First-principles data

crystal & symmetry & case & method & ⟨dNN⟩ [Å] & slab thickness between the outermost nuclei [Å] & shortest nearest-neighbor distance [Å] \\
\hline
WRhPt & I4mm & (110) surface, 7.8 Å film & r2SCAN & 2.612 & 5.866 & 2.542 \\
RhLaCa2(1 1 0) surface & Cmcm, No. 63 & 11.2 Å slab & r2SCAN & 2.742 & 10.55 & 2.361 \\
AlPd3(1 0 1) surface & I4/mcm, No. 140 & 6.7 Å slab & r2SCAN & 2.496 & 4.671 & 2.468 \\
PrBa2SbO6(10-10) surface & R-3, No. 148 & 3.5 Å slab & PBEsol & 2.072 & 3.390 & 1.911 \\
TiZrGeSi3(1 0 0) surface & C2, No. 5 & 4.3 Å slab & r2SCAN & 2.485 & 2.398 & 2.411 \\
GaCu2PdSc4(10-10) surface & R-3m, No. 166 & 4.0 Å slab & r2SCAN & 2.632 & 2.797 & 2.538 \\
La3Rh2NiSn3 & P-62m & (10-10) surface, 19.4 Å film & r2SCAN & 2.844 & 18.15 & 2.695 \\
CoPt2Al4 & R-3m & (0001) surface, 13.5 Å film & r2SCAN & 2.518 & 11.70 & 2.499 \\
Hf3Se4 & C2/m & (010) surface, 8.9 Å film & r2SCAN & 2.607 & 8.067 & 2.533 \\
AlNi2Ti2(1 0 0) surface & P4/mbm, No. 127 & 13.4 Å slab & r2SCAN & 2.468 & 12.07 & 2.375 \\
Ga3In2As2Sb3(1 0 0) surface & Imm2, No. 44 & 8.6 Å slab & r2SCAN & 2.597 & 7.369 & 2.424 \\
Sn2Ag5Pd(11-20) surface & P3m1, No. 156 & 6.1 Å slab & PBEsol & 2.729 & 5.696 & 2.585 \\